Computed values

## barium aluminum gallium telluride (BaAlGaTe4) (P-42m)
N12 results
E_f: -0.78 eV/atom